gas-phase ligand exchange between MoO2Cl2 and BBr3 to form MoO2BrCl and BBr2Cl by ωB97M-V//ωB97X-D3(BJ) -> Eckart tunneling correction factor for the highest transition state at 100 °C 1, Eckart tunneling correction factor for the highest transition state at 200 °C 1, Eckart tunneling correction factor for the highest transition state at 300 °C 1, Eckart tunneling correction factor for the highest transition state at 400 °C 1